First-principles data

PBEsol (partly with r2SCAN force constants) + T-matrix and Boltzmann transport gives the Se_C defect in 3C-silicon carbide (q = +1, S = 1/2, n_def = 1 × 10²⁰ cm⁻³, no scattering by free electrons or holes) (remark: the same calculation in r2SCAN missed its lab check on dopants that give free carriers; the defect's scattering is probably a little low; leaves out scattering by the defect's spin or reorientation; may not be converged in the phonon mesh) a lattice thermal conductivity at 300 K (with only the defect's force-constant change) of 315 W/(m K).